Computed values

Q: What does r2SCAN give for a Ga atom (bonded to 4 O; 3.71 Å from the defect) at interstitial H (charge +1; as a hydroxyl; nearest metals In at 2.5 Å, In at 2.7 Å, In at 2.7 Å, Ga at 2.7 Å and Ga at 2.8 Å) in amorphous form of InGaZnO4 (remark: not checked against measurements; a learned potential made the glass; without the cell's charged background, about 0.2 eV higher per unit of positive charge; with the core hole its sign may differ)?
A: The initial-state Ga 1s binding-energy shift (relative to its element's mean in the defect-free film) is -0.05 eV and the initial-state Ga 1s binding-energy shift (relative to the same atom without the defect) is 0.05 eV.

Q: What does r2SCAN give for a Ga atom (with a share of the trapped electrons; neighbours O at 1.86, 1.90 and 1.94 Å; nearest metal In at 2.76 Å; 3.07 Å from the defect) at interstitial H (charge -1; as a hydroxyl; nearest metals Zn at 2.7 Å, Ga at 2.7 Å, Zn at 2.7 Å, In at 2.8 Å and In at 3.0 Å) in In-Ga-Zn oxide (amorphous, 4:2:3 metal atomic ratio) (remark: not checked against measurements; a learned potential made the glass; metals trap two of the electrons, and in HSE06 such forms are almost never as stable as charge +1; includes a lasting rearrangement of the glass; without the cell's charged background, about 0.2 eV higher per unit of positive charge; with the core hole its sign may differ)?
A: The initial-state Ga 1s binding-energy shift (relative to its element's mean in the defect-free film) is 0.34 eV and the initial-state Ga 1s binding-energy shift (relative to the same atom without the defect) is 0.35 eV.